| Compound | Space group | Case | experimental value | Functional | Remark | Average electron effective mass [mₑ] |
|---|---|---|---|---|---|---|
| FrMnSb | P4/nmm | - | - | PBEsol | doubtful | 0.31 |
| carbon dioxide phase I | - | at a pressure of 6 GPa | - | HSE06+D3 | - | 0.80 |
| Cu2MnSnS4 (copper manganese tin sulfide) | Fmm2 | - | - | r2SCAN | - | 0.18 |
| C4H6N4O3S2 | P-1 | - | - | HSEsol | - | 2.70 |
| GaSrBO4 | Pnma | - | - | revTPSS | - | 0.41 |
| Zr3PbSrO8 | Cm | - | - | HSE06 | doubtful | 1.77 |
| Ne | Im-3m | +2% biaxial strain in the (001) plane | unstrained Ne (solid, Fm-3m): electron mass = 0.5 m_e (from Wannier series of methyl iodide impurity, impurity absorption spectra) | HSE06+D3 | - | 0.76 |
| KLiSe | P4/nmm | - | - | WC | - | 0.26 |
| MgHgZnS3 | P3m1 | - | - | LDA | - | 0.14 |
| HgPbCs2Cl6 | Fm-3m | uniaxial ε_[111] = -3.6%, ε⊥ = 0 | - | TASK | doubtful | 0.30 |
| BiCd2PS6 | Cmc2_1 | - | - | AK13 | - | 0.80 |
| Al5Ga3N8 | C222 | -1.5% uniaxial strain along [100] | - | mBJ | - | 0.37 |
| ScSbGa2O6 | R3 | using the ScSbIn2O6 cell parameters | - | r2SCAN | - | 0.72 |
| CuAlS2 (copper aluminium disulphide) | R-3m | - | CuAlS2 (I-42d): electron mass = 0.12 m_e (single crystal, exciton reflectivity analysis) | v2-sregTM | - | 0.40 |
| InScSi2O7 | Imma | -2% (001) biaxial strain | - | PBEsol | - | 0.47 |
| Zn2Hg2CdTe5 | R3m | - | - | r2SCAN | - | 0.04 |
| CdAl2O4 (cadmium aluminum oxide) | Imma | - | - | PBEsol | - | 0.29 |
| Cd2Mg2RbKCs2Sb4 | Fmm2 | +2.4% [100] uniaxial strain | - | r2SCAN | - | 0.18 |
| anosovite-type tritantalum pentanitride | - | uniaxial ε_[001] = +3%, ε⊥ = 0 | - | r2SCAN | - | 0.44 |
| Kr (krypton) | Fm-3m | - | Kr (solid, Fm-3m): electron mass = 0.5 m_e (from Wannier series of methyl iodide impurity, impurity absorption spectra) | HSE06+D3 | - | 0.52 |
| Sb3Ga2P2As3 | Cm | - | - | r2SCAN | doubtful: it relaxed to a cell whose proportions differ from the given one's by over 8% | 0.52 |
| In4CdP4S | R3m | -1% (0001) biaxial strain | - | PBEsol+D3 | - | 0.06 |
| Ba2SnOS3 | Immm | - | - | WC | - | 0.29 |
| GaAsS4 | I-4 | - | - | PBEsol | - | 0.69 |
| AlGa3P2SbAs | P1 | at a pressure of 2 GPa | - | r2SCAN | - | 0.17 |
| BaCaTi2O6 | Amm2 | - | - | mBJ | - | 0.94 |
| Mn2SeTe | Cm | - | - | r2SCAN | - | 0.78 |
| LiH3N3C3Se3Cl | R3m | - | - | PBEsol | doubtful | 1.29 |
| LuAgRb2F6 | Fm-3m | - | - | LDA | - | 0.50 |
| Cs2Te3 | Cmc2_1 | +1% [100] uniaxial strain | - | AM05 | - | 0.46 |
| HgCa2O2I2 | C2/m | - | - | r2SCAN | - | 0.43 |
| coesite (silicon(IV) oxide) | - | -0.8% (010) biaxial strain | SiO2 (amorphous): electron mass = 0.5 m_e (film, tunnelling effective mass, thermally grown thin oxide, Fowler-Nordheim tunnelling) | r2SCAN | - | 0.48 |